Computed values

orthorhombic GaAl<sub>3</sub>P<sub>4</sub> in Pmm2, neutral antisite Al on the Ga sublattice (Al<sub>Ga</sub>), 32-atom supercell under -0.75% (100) biaxial strain ({110} of the parent cubic lattice) | GGA-PBEsol | optical transition energy (median): 4.596 eV